Simulation summary

crystal & symmetry & functional & ΔE_f [eV/atom] \\
\hline
Be6CN3 & #166 & r²SCAN & -0.8 \\